Computed values

Formula  Symmetry  Case  Theory  Remark  Result
W2Sr3N6  I4/mmm, tetragonal  at the lattice parameters of Ca3W2N6  vdW-DF-cx  -  DOS near E_F (about ±0.4 eV) 0.104 states/eV per atom
Ni11Si5  Pm-3m, cubic  -  hybrid DFT (HSE06)  -  DOS near E_F (about ±0.4 eV) 0.353 states/eV per atom
Cu4Pb2SeSTe4  Cm  -  DFT (PBEsol)  -  DOS near E_F (about ±0.4 eV) 0.545 states/eV per atom
In5Au3Ag3Sn  P3m1, trigonal  -  DFT (r2SCAN)  doubtful  DOS near E_F (about ±0.4 eV) 0.401 states/eV per atom
VNbB2  Amm2, orthorhombic  -  MS-PBEl  -  DOS near E_F (about ±0.4 eV) 0.284 states/eV per atom
HgCuAgGeS4  Ama2, orthorhombic  at the lattice parameters of AgCuHgGeSe4  DFT (r2SCAN)  doubtful: a control may not isolate what it is meant to, or may not be quite as described  DOS near E_F (about ±0.4 eV) 0.395 states/eV per atom
PtDySb  I-4m2, tetragonal  -  DFT (PBEsol)  -  DOS near E_F (about ±0.4 eV) 1.770 states/eV per atom; highest spin magnetic moment among all atomic sites 4.713 μ_B
Pd2TiZr2Si3  Cmc2_1, orthorhombic  at the lattice parameters of Zr2TiCo2Si3  DFT (r2SCAN)  -  DOS near E_F (about ±0.4 eV) 0.418 states/eV per atom
Ga3ZnAu2  P4_2/mcm, tetragonal  -  OFR2  -  DOS near E_F (about ±0.4 eV) 0.352 states/eV per atom
Ge7Si4C3  R3m, rhombohedral  under biaxial strain of +1.6% in the (0001) plane  GFN1-xTB (tight binding)  -  DOS near E_F (about ±0.4 eV) 0.125 states/eV per atom
LaZnHfAs3  P21/m  +2.4% uniaxial strain along [001]  hybrid DFT (HSE06)  -  DOS near E_F (about ±0.4 eV) 0.081 states/eV per atom
Ga2ZnGd9  Cmmm, orthorhombic  -  DFT (PBEsol)  -  DOS near E_F (about ±0.4 eV) 2.046 states/eV per atom; electron spin polarization in an energy window around E_F -44.15 %; highest spin magnetic moment among all atomic sites 7.026 μ_B; Voigt–Reuss–Hill shear modulus 24.38 GPa; modulus of elasticity (Hill average) 61.11 GPa; Poisson's ratio from the Hill-averaged bulk and shear moduli 0.253